RhAsTe (P213)
functional: HSE06+SOC
undoped Seebeck coefficient at 600 K: 542 uV/K
undoped Seebeck coefficient at 900 K: 317 uV/K